Simulation summary

Calculations on a neutral phosphorus monovacancy (V_{P}) (next to 3 Fe and 6 Mn) in hexagonal MnFeP (27-atom simulation cell, with respect to the elemental phases) with DFT (PBEsol) yield a formation energy of 4.0 eV.

Calculations on the (101) surface of Sr2Pd in I4/mcm (d_slab = 12.7 Å) with TASK yield a density of states within about 0.2 eV of the Fermi level of 0.489 states/eV per atom.